Simulation summary

When the complex formed by Si at the Hf position and Ta at the Hf position in o-HfO$_{2}$ (Pca2$_{1}$) (q = -2, S = 1/2, approximately C1 symmetry) is calculated with DD-PBE0 on HSE06 geometries (remark: the electron may be partly the host's own), the spin population summed over all Hf atoms is 0.07 electrons, the spin population summed over all O atoms is 0.22 electrons, the spin population summed over all Si atoms is 0.00 electrons and the spin population summed over all Ta atoms is 0.71 electrons.